Simulation summary

At the SevenNet-0 (machine-learned potential) level, beta-HgS shows a GH of 8.35 GPa, a Hill Young's modulus EH of 23.59 GPa, an elastic stiffness coefficient c11 of 50.88 GPa, an elastic stiffness coefficient c12 of 42.07 GPa, an elastic stiffness coefficient c44 of 12.79 GPa and a polycrystalline Poisson's ratio ν (Hill average) of 0.413. Measurements on HgS (F-43m) find a C11 of 81.3 GPa (β, 300 K), a C12 of 62.2 GPa (β, 300 K) and a C44 of 26.4 GPa (β, 300 K).